Simulation summary

At the rev-vdW-DF2 level, CH2C(CH2)N adsorbed on the mixed nickel/silicon-terminated (111) face of NiSi already carrying 2.6 nickel adatoms per square nanometer (1.16 nm² surface supercell) shows a net Bader charge of the adsorbate of -1.97 e, an adsorption-induced work function change of -0.42 eV and a highest-frequency harmonic mode of the adsorbate of 3121 cm-1.

According to HSE06 on r2SCAN geometries, Se on N's site at the threading edge (a-type) dislocation in gallium nitride [P63mc] (Burgers vector 1/3⟨11-20⟩, line along [0001], glide plane (1-100), core structure: 5/7 ring, one defect per 10.4 Å of line) (remark: not checked against measurements) has a ground-state charge of the core-segregated defect, Fermi level 51% of the gap above the valence band edge of 1 e and a ground-state charge of the defect in bulk material away from the dislocation, Fermi level 51% of the gap above the valence band edge of 1 e.

According to rev-vdW-DF2, SiCl4 adsorbed on the Br-precovered (6.4 nm⁻²), Si-terminated (112) surface of tetragonal WSi2 (1.24 nm² surface supercell) (remark: the surface itself rearranges; the layer rearranges into a lower form than its reference; the layer has a lower arrangement that the search missed) has a net Bader charge of the adsorbate of -0.01 e, an adsorption-induced work function change of 0.02 eV and a highest-frequency harmonic mode of the adsorbate of 594 cm-1.

According to HISS, La on Hf's site next to interstitial Cu in monoclinic HfO2 [P21/c] (net spin 0 μB at charge 0 and 1 μB at charge -1, in a metastable form at charge 0) (remark: one charge is never the lowest (negative U); such values missed their lab check) has an E_abs for electron photoemission to the conduction band from q = -1 (vertical) of 2.04 eV.